Computed values

formula & system & method & remark & result \\
\hline
bimolecular gas-phase insertion step SiF2 + TiF4 → Ti(SiF3)F3 & - & PW6B95-D3(BJ) on a saddle from the learned potential OrbMol-v2 & not checked against measurements; DFT didn't confirm this saddle & saddle-point electronic energy on the singlet PES relative to the reactant asymptote 3.8 kJ/mol \\
CsCl-type LiHg & cell and coordinates from the r²SCAN meta-GGA & LAK + Boltzmann transport with a constant mean free path & the same calculation in r2SCAN missed its lab check & Hall carrier concentration n_H at 295 K (from the magnitude of the mean R_H) 8.98 ×10²² cm⁻³; Hall mobility at 295 K divided by the mean free path in nm 0.758 cm²/(V s) \\
amorphous indium-gallium oxide (2:1 In:Ga) & O atom (bonded to 3 In and 1 Ga; 2.98 Å from the defect) at an O vacancy holding two H (charge 0; as two H on metals; the missing O was bonded to 4 In; nearest metals In at 2.1 Å, In at 2.2 Å, In at 2.6 Å, In at 2.6 Å and In at 3.5 Å) & r²SCAN & such values missed their lab check; a learned potential made the glass & electric quadrupole coupling constant C_Q of the O-17 nucleus 1.93 MHz; EFG tensor asymmetry 0.48 \\
gas-phase reaction [YCl3]2 → 2 YCl3 & - & PBE0-D3(BJ) & not checked against measurements & dissociation enthalpy (T = 298 K) 206.7 kJ/mol; reaction entropy at 298 K and 1 bar 170 J/(mol K) \\